Within DD-PBE0 on HSE06 geometries, the complex formed by a Cd atom occupying a Ga lattice site and a Cd atom occupying a Ga lattice site in gallium nitride (charge +1, spin 3/2, about C1 symmetry, nucleus: Ga with 4 N at 1.90 to 1.96 Å, 4.09 Å from the atom with the most spin) (remark: the isotropic part lacks core polarization) is found to have an A_iso(⁶⁹Ga) of -32.4 MHz and an axial hyperfine coupling constant b of ⁶⁹Ga (with A∥ = a + 2b) of 0.96 MHz.